Calculated properties

With HSE06 on r2SCAN geometries, we obtain for N_Si at the Si core of the basal-plane 90° Shockley partial dislocation in SiC (P63mc) (4H polytype, Burgers vector 1/3⟨1-100⟩, line along ⟨11-20⟩, glide plane (0001), core structure: glide set, with the single-period reconstruction, one defect per 12.3 Å of line) (remark: the same calculation in r2SCAN missed its lab check in Si; the clean core has a lower form, which was corrected for) a binding energy to the dislocation (positive if they attract, Fermi level 0.76 eV above the valence band) of 2.73 eV and a binding energy to the dislocation (positive if they attract, Fermi level 2.61 eV above the valence band) of 3.73 eV.

Calculations on substitutional Ni on the In site at the P-core 90° Shockley partial in InP (F-43m) (Burgers vector 1/6⟨112⟩, line along ⟨110⟩, glide plane (111), core structure: glide set, with the double-period reconstruction, one defect per 16.7 Å of line) with r2SCAN (remark: this method missed its lab check in Si; includes the potential of a charged line, which depends on the cell) yield a binding energy to the dislocation (positive if they attract, charge -1) of 0.73 eV.

Calculations on substitutional Ni on the Ga site at the Ga-core 30° Shockley partial in GaAs (F-43m) (Burgers vector 1/6⟨112⟩, line along ⟨110⟩, glide plane (111), core structure: glide set, with its core atoms paired along the line, one defect per 16.0 Å of line) with HSE06 on r2SCAN geometries (remark: the same calculation in r2SCAN missed its lab check in Si) yield a binding energy to the dislocation (positive if they attract, Fermi level at mid-gap, charge 0 at the core and -1 in the bulk) of 0.38 eV, a binding energy to the dislocation (positive if they attract, charge 0) of 0.95 eV and a binding energy to the dislocation (positive if they attract, charge -1) of 0.03 eV.

With HSE06 on r2SCAN geometries, we obtain for substitutional Ag on the Si site at the Lomer dislocation core in Si (Fd-3m) (Burgers vector 1/2⟨110⟩, line along ⟨110⟩, glide plane (001), core structure: 5/7 ring, one defect per 15.4 Å of line) (remark: the same calculation in r2SCAN missed its lab check; may be much too strong, as the cell's other dislocations add to the shear; the crystal between the cell's cores is strongly sheared) a binding energy to the dislocation (positive if they attract, Fermi level 0.23 eV above the valence band) of 1.20 eV and a binding energy to the dislocation (positive if they attract, Fermi level 0.93 eV above the valence band) of 1.74 eV.